{"formula": "ZrTeHI", "sg": "R3m, rhombohedral", "xc": "rVV10", "volume [A^3/atom]": 23.5}
{"formula": "ScTe3", "sg": "Cmcm, orthorhombic", "case": "2D sheet, N = 2 layers", "xc": "r²SCAN+D3(BJ)", "theoretical band gap [eV]": 0.00}
{"formula": "Cd3STe2(010)", "sg": "Imm2, orthorhombic", "case": "film thickness 13.3 Å", "xc": "mTASK", "electron affinity χ [eV]": 3.12}
{"formula": "Ge2ZrF8", "sg": "C2/m, monoclinic", "case": "2D sheet, 1 monolayer", "xc": "HSE", "remark": "doubtful: it includes the strain energy of another functional's geometry", "heat of formation [eV atom⁻¹]": -2.89}